r²SCAN with semicore states gives an In atom (bonded to 5 O at 2.10 to 2.17 Å) in amorphous In-Zn mixed oxide with a molar In-to-Zn ratio of 5:1 (no defects, quench #6) (remark: such values missed their lab check, which had only other elements; a learned potential made the glass) a QCC C_Q for In-115 of 316 MHz. r²SCAN with semicore states gives an In atom (bonded to 6 O at 2.07 to 2.25 Å) in a-InGaZnO (In:Ga:Zn = 3:1:1) (no defects, quench #5) (remark: such values missed their lab check, which had only other elements; a learned potential made the glass) a QCC C_Q for In-115 of -197 MHz. LAK on r²SCAN geometries predicts that an In atom (bonded to 5 O; 3.27 Å from the defect) at an O vacancy holding one H (charge +1; as H on metal; the missing O was bonded to 2 In and 1 Ga; nearest metals Ga at 1.7 Å, In at 2.4 Å, In at 2.6 Å, In at 3.3 Å and In at 3.6 Å) in a-InGaZnO (In:Ga:Zn = 4:1:1) (remark: such values missed their lab check, which had only other elements; a learned potential made the glass) has a QCC C_Q for In-115 of -186 MHz. LAK on r²SCAN geometries predicts that an In atom (neighbours O at 2.04, 2.09, 2.15 and 2.38 Å; H at 1.80 Å; nearest metal In at 3.29 Å; 1.68 Å from the defect) at an O vacancy holding one H (charge +1; as H on metal; the missing O was bonded to 3 In; nearest metals In at 1.7 Å, In at 2.0 Å, In at 3.3 Å, Zn at 3.5 Å and In at 3.6 Å) in amorphous In-Zn mixed oxide with a molar In-to-Zn ratio of 2:1 (remark: such values missed their lab check, which had only other elements; a learned potential made the glass; includes a lasting rearrangement of the glass) has a QCC C_Q for In-115 of -174 MHz and an EFG asymmetry parameter η of 0.28. r²SCAN gives an In atom (bonded to 5 O; 3.75 Å from the defect) at an O vacancy holding two H (charge 0; as two H on metals; the missing O was bonded to 2 In and 2 Ga; nearest metals Ga at 1.8 Å, In at 2.3 Å, Ga at 2.5 Å, In at 2.6 Å and Ga at 3.5 Å) in amorphous In-Ga mixed oxide with a molar In-to-Ga ratio of 3:1 (remark: such values missed their lab check, which had only other elements; a learned potential made the glass) a QCC C_Q for In-115 of -249 MHz and an EFG asymmetry parameter η of 0.69. HSE06 on r²SCAN geometries predicts that an In atom (neighbours O at 1.99, 2.08, 2.11, 2.23 and 2.36 Å; nearest metal In at 3.24 Å; 2.27 Å from the defect) at an O vacancy (charge +2; the missing O was bonded to 3 In; nearest metals In at 2.3 Å, In at 2.3 Å, In at 2.6 Å, In at 3.0 Å and In at 3.5 Å) in amorphous-phase In2O3 (remark: such values missed their lab check, which had only other elements; a learned potential made the glass; includes a lasting rearrangement of the glass) has a QCC C_Q for In-115 of -405 MHz and an EFG asymmetry parameter η of 0.57. HSE06 on r²SCAN geometries gives an In atom (bonded to 5 O; to 4 O without the defect; 3.96 Å from the defect) at interstitial H (charge -1; as H on metal; nearest metals In at 1.8 Å, In at 2.0 Å, Zn at 2.4 Å, Zn at 2.7 Å and In at 3.2 Å) in a-InGaZnO (In:Ga:Zn = 2:1:2) (remark: such values missed their lab check, which had only other elements; a learned potential made the glass; usually not the lowest form at this charge) a QCC C_Q for In-115 of -195 MHz. LAK on r²SCAN geometries predicts that an In atom (bonded to 5 O; 2.60 Å from the defect) at interstitial H (charge -1; as H on metal; nearest metals Zn at 1.7 Å, In at 1.8 Å, In at 2.6 Å, In at 3.3 Å and Ga at 3.7 Å) in amorphous In-Ga-Zn oxide (In:Ga:Zn = 3:2:1) (remark: such values missed their lab check, which had only other elements; a learned potential made the glass; usually not the lowest form at this charge) has a QCC C_Q for In-115 of 278 MHz.